Calculated properties

a free-standing (0001) film of 7 cation layers cut from wurtzite (P63mc) ZnO (2×2 cell, with 2 × (OH⁻ added on the positive face and H⁺ added on the negative face), doped with 1 Be for Zn per 36 Å² cell, dopants in the outermost cation layer at the polarization's negative face) was studied in one-shot HSE06 on r2SCAN+rVV10 orbitals and geometries (remark: the same calculation in r2SCAN+rVV10 missed its lab check), where its E_seg(Be) vs. slab center, negative means segregation is favored equals -0.397 eV per Be.
Within PBEsol on r2SCAN+rVV10 geometries, an unsupported 6-cation-layer Hf0.5Zr0.5O2 (101) slab cleaved from the tetragonal P42/nmc phase (hkl in the 3.6 × 3.6 × 5.2 Å setting, alternating-plane Hf/Zr ordering, unpassivated, 1 Be-substituted Hf sites and 1 O vacancy per 45 Å² cell, dopants in the first cation layer from the surface) (remark: the same calculation in r2SCAN+rVV10 missed its lab check; the doped film is only metastable; the doped film is only metastable with the dopants in the middle; includes a rearrangement of a face with the dopants in the middle) is found to have an E_seg(Be) vs. slab center, negative means segregation is favored of -1.333 eV per Be.